Simulation summary

trigonal SrAlPbH (P3m1) by r²SCAN => magnetization M 0.00 μB per atom